Calculated properties

Formula; Space group; System; Method; Remark; Result
bixbyite indium oxide; -; Mg–N complex (Mg_In–N_O), in its lowest form at each charge; r2SCAN; "the supercell may bias an open shell's anisotropy; not checked against measurements"; "(dE_f/dε_∥)_min over orientations, (001) biaxial strain, tension positive, q = +2, E_F = E_VBM -75 meV/%; upper bound over defect orientations of the formation energy change per unit tensile biaxial strain in the (001) plane, charge +2, Fermi level at VBM 11 meV/%; dE_f/dε for uniaxial stress ∥ [110] (ε > 0 in tension, q = +2, E_F = E_VBM, min. over orientations) -32 meV/%; maximum strain derivative of the defect formation energy over orientations, uniaxial tension along [110], charge state +2, Fermi level at the VBM 25 meV/%"
quartz (silica); P3221; Ge–vacancy complex (Ge_Si–Va_Si), in its lowest form at each charge; HSE06; "depends on the cell's size; the supercell may bias an open shell's anisotropy; not checked against measurements"; "biaxial strain coefficient of the formation energy ((001) plane, tensile strain positive) in charge state -1, Fermi energy at the valence-band maximum 240 meV/%; dE_f/dε for uniaxial stress ∥ [100] (ε > 0 in tension, q = -1, E_F = E_VBM, min. over orientations) -33 meV/%; maximum strain derivative of the defect formation energy over orientations, uniaxial tension along [100], charge state -1, Fermi level at the VBM 322 meV/%"
MgO; Fm-3m; Sc on Mg's site next to a vacancy of Mg, in its lowest form at each charge; HSE06; "the supercell may bias an open shell's anisotropy; not checked against measurements"; "(dE_f/dε_∥)_min over orientations, (001) biaxial strain, tension positive, q = +1, E_F = E_VBM -84 meV/%; upper bound over defect orientations of the formation energy change per unit tensile biaxial strain in the (001) plane, charge +1, Fermi level at VBM -64 meV/%; dE_f/dε for uniaxial stress ∥ [110] (ε > 0 in tension, q = +1, E_F = E_VBM, min. over orientations) -40 meV/%; maximum strain derivative of the defect formation energy over orientations, uniaxial tension along [110], charge state +1, Fermi level at the VBM -25 meV/%"
cubic yttrium oxide; -; Ca–Hf complex (Ca_Y–Hf_Y), in its lowest form at each charge; HSE06; "the supercell may bias an open shell's anisotropy; not checked against measurements"; "(dE_f/dε_∥)_min over orientations, (001) biaxial strain, tension positive, q = +1, E_F = E_VBM 27 meV/%; upper bound over defect orientations of the formation energy change per unit tensile biaxial strain in the (001) plane, charge +1, Fermi level at VBM 52 meV/%; dE_f/dε for uniaxial stress ∥ [110] (ε > 0 in tension, q = +1, E_F = E_VBM, min. over orientations) -4 meV/%; maximum strain derivative of the defect formation energy over orientations, uniaxial tension along [110], charge state +1, Fermi level at the VBM 46 meV/%"
α-alumina; R-3c; Zn–vacancy complex (Zn_Al–Va_O), in its lowest form at each charge; HSE06; "the supercell may bias an open shell's anisotropy; not checked against measurements"; "strain derivative of the formation energy in charge state 0 under tensile biaxial strain in the (001) plane -93 meV/%; lowest slope of formation energy vs. tensile strain among defect orientations, uniaxial stress along [100], charge 0 -66 meV/%; highest slope of formation energy vs. tensile strain among defect orientations, uniaxial stress along [100], charge 0 7 meV/%"
monoclinic gallium oxide; -; Fe–Mg complex (Fe_Ga–Mg_Ga), in its lowest form at each charge; HSE06; "the supercell may bias an open shell's anisotropy; not checked against measurements"; "biaxial strain coefficient of the formation energy ((001) plane, tensile strain positive) in charge state +1, Fermi energy at the valence-band maximum 16 meV/%; strain derivative of the defect formation energy under uniaxial tension along [100], charge state +1, Fermi level at the VBM 12 meV/%"
α-quartz GeO2; P3121; Al on Ge's site next to interstitial H, in its lowest form at each charge; DD-r²SCAN; "the supercell may bias an open shell's anisotropy; not checked against measurements"; "biaxial strain coefficient of the formation energy ((001) plane, tensile strain positive) in charge state +1, Fermi energy at the valence-band maximum -2 meV/%; dE_f/dε for uniaxial stress ∥ [100] (ε > 0 in tension, q = +1, E_F = E_VBM, min. over orientations) -22 meV/%; maximum strain derivative of the defect formation energy over orientations, uniaxial tension along [100], charge state +1, Fermi level at the VBM 10 meV/%"
ordered Hf0.5Zr0.5O2; Pc; Sc–W complex (Sc_Hf–W_Hf), an ordered alloy, in its lowest form at each charge; DD-r²SCAN; "the supercell may bias an open shell's anisotropy; not checked against measurements"; "strain derivative of the formation energy in charge state 0 under tensile biaxial strain in the (001) plane 80 meV/%; slope of defect formation energy vs. axial tensile strain, uniaxial stress in the [100] direction, q = 0 24 meV/%"
CaF2; Fm-3m; Na on Ca's site next to interstitial H, in its lowest form at each charge; HSE06; "the supercell may bias an open shell's anisotropy; not checked against measurements"; "(dE_f/dε_∥)_min over orientations, (001) biaxial strain, tension positive, q = +1, E_F = E_VBM -143 meV/%; upper bound over defect orientations of the formation energy change per unit tensile biaxial strain in the (001) plane, charge +1, Fermi level at VBM -19 meV/%; dE_f/dε for uniaxial stress ∥ [110] (ε > 0 in tension, q = +1, E_F = E_VBM, min. over orientations) -64 meV/%; maximum strain derivative of the defect formation energy over orientations, uniaxial tension along [110], charge state +1, Fermi level at the VBM -1 meV/%"
rhombohedral perovskite lanthanum aluminate; -; Cr substitutional on Al, in its lowest form at each charge; DD-r²SCAN; "rough, as the host's stress is far from linear; the supercell may bias an open shell's anisotropy; not checked against measurements"; "biaxial strain coefficient of the formation energy ((001) plane, tensile strain positive) in charge state +1, Fermi energy at the valence-band maximum -42 meV/%; dE_f/dε for uniaxial stress ∥ [100] (ε > 0 in tension, q = +1, E_F = E_VBM, min. over orientations) -15 meV/%; maximum strain derivative of the defect formation energy over orientations, uniaxial tension along [100], charge state +1, Fermi level at the VBM -3 meV/%"
monoclinic hafnium oxide; -; Nb–S complex (Nb_Hf–S_O), in its lowest form at each charge; HSE06; "the supercell may bias an open shell's anisotropy; not checked against measurements"; "strain derivative of the formation energy in charge state 0 under tensile biaxial strain in the (001) plane -243 meV/%; slope of defect formation energy vs. axial tensile strain, uniaxial stress in the [100] direction, q = 0 -15 meV/%"
rutile SnO2; P42/mnm; Ga on Sn's site next to Nb on Sn's site, in its lowest form at each charge; DD-r²SCAN; "the supercell may bias an open shell's anisotropy; not checked against measurements"; "biaxial strain coefficient of the formation energy ((001) plane, tensile strain positive) in charge state +1, Fermi energy at the valence-band maximum 58 meV/%; strain derivative of the defect formation energy under uniaxial tension along [100], charge state +1, Fermi level at the VBM 11 meV/%"
HfSiO4; I41/amd; Si on Hf's site next to Si on Hf's site, in its lowest form at each charge; HSE06; "the supercell may bias an open shell's anisotropy; not checked against measurements"; "biaxial strain coefficient of the formation energy ((001) plane, tensile strain positive) in charge state +1, Fermi energy at the valence-band maximum -117 meV/%; dE_f/dε for uniaxial stress ∥ [100] (ε > 0 in tension, q = +1, E_F = E_VBM, min. over orientations) -60 meV/%; maximum strain derivative of the defect formation energy over orientations, uniaxial tension along [100], charge state +1, Fermi level at the VBM -51 meV/%"